First-principles data

Within r²SCAN, CrMn3Co4 in I4/mmm is found to have a log-log slope of magnetic moment versus volume of 0.78 and a bulk modulus of 160 GPa.